Simulation summary

According to AM05, orthorhombic ordered Ba0.5Sr0.5Se0.25Te0.75 in No. 65 has a hole mass (harmonic mean over directions) of 0.408 m_e, a shear modulus (Hill average) of 20.09 GPa, a Young's modulus (Hill average) of 50.26 GPa, a highest zone-centre vibration of the computed cell of 143.4 cm⁻¹, an energy of mixing from Ba4SeTe3 and Sr4SeTe3 in the Cmmm structure of 14.93 meV/atom and a Poisson's ratio (Hill average) of 0.251.